Computed values

| formula | symmetry | system | theory | remark | result | experiment |
|---|---|---|---|---|---|---|
| CuAl | P-1, no. 2 | ε_[001] = -1%, uniaxial | LDA | - | N(E) within ~0.2 eV of EF 0.212 states/eV per atom | - |
| PdPt3Si4 | Pm, no. 6 | [001]–[100] shear strain: +2.4% | WC | - | N(E) within ~0.2 eV of EF 0.233 states/eV per atom | - |
| InCu | R-3m, no. 166 | - | PBE+D3(BJ) | - | N(E) within ~0.2 eV of EF 0.411 states/eV per atom | - |
| NbLiSe3 | R-3c, no. 167 | at 4 GPa | PBE | - | N(E) within ~0.2 eV of EF 0.155 states/eV per atom | - |
| YScN2 | P4/mmm, no. 123 | in the ScInN2 lattice | PBEsol | doubtful | N(E) within ~0.2 eV of EF 0.034 states/eV per atom | - |
| YSi2 | P6/mmm | on the lattice of YGa2 | PBEsol | - | N(E) within ~0.2 eV of EF 0.591 states/eV per atom; mean Fermi velocity ⟨vF⟩ 6.981 10⁵ m/s; elastic constant C11 76.97 GPa; elastic constant C12 92.86 GPa; elastic constant C13 30.28 GPa; elastic constant C33 106.6 GPa | - |
| SnCuAuAg | P3m1, no. 156 | (0001) in-plane biaxial strain of -3%, no out-of-plane cell relaxation | r2SCAN | - | N(E) within ~0.2 eV of EF 0.370 states/eV per atom; mean Fermi velocity ⟨vF⟩ 9.710 10⁵ m/s; mean in-plane stress (negative in compression) -6.670 GPa | - |
| Zn2SrN2 | P2/m, no. 10 | ε_[100] = -0.8%, uniaxial | PBEsol | - | N(E) within ~0.2 eV of EF 0.209 states/eV per atom; strain-induced change in total energy 0.317 meV atom⁻¹; σ_uniaxial (tensile > 0) -0.763 GPa | - |
| isoferroplatinum (FePt3) | - | - | AM05 | not the ground state | N(E) within ~0.2 eV of EF 1.179 states/eV per atom; mean Fermi velocity ⟨vF⟩ 2.950 10⁵ m/s; spin polarization near EF -37.85 %; maximum atom-resolved spin moment 3.185 μB | ordered moment = 3.3 μB (for Fe) |
| maldonite (BiAu2) | - | - | PBE+D3(BJ) | - | N(E) within ~0.2 eV of EF 0.231 states/eV per atom | - |
| YNi2Si2 | I4/mmm | at 2 GPa | PBE | - | N(E) within ~0.2 eV of EF 0.601 states/eV per atom | - |
| IrAl2 | P4/mmm | +1.5% uniaxial strain along [110] | RPBE | - | N(E) within ~0.2 eV of EF 0.315 states/eV per atom; mean Fermi velocity ⟨vF⟩ 8.571 10⁵ m/s; strain-induced change in total energy 1.246 meV atom⁻¹; σ_uniaxial (tensile > 0) 1.539 GPa | - |
| Bi2Au2PNCl2 | R3m, no. 160 | at 1.5 GPa | LDA | - | N(E) within ~0.2 eV of EF 0.322 states/eV per atom | - |
| AlB2-type ZrB2 | P6/mmm | -3.6% biaxial strain in the (0001) plane | PW91 | - | N(E) within ~0.2 eV of EF 0.093 states/eV per atom; strain-induced change in total energy 48.54 meV atom⁻¹; mean in-plane stress (negative in compression) -22.30 GPa | - |
| CuCoSi2 | Pmc2_1, no. 26 | +2% (001) biaxial strain | PBEsol | - | N(E) within ~0.2 eV of EF 0.321 states/eV per atom; mean in-plane stress (negative in compression) 3.938 GPa | - |
| NiSe | P42/mmc | +3% uniaxial strain along [001] | r²SCAN+SOC | doubtful: the average over energy may be far from the value at the Fermi level itself, and can even change the other way | N(E) within ~0.2 eV of EF 0.532 states/eV per atom | - |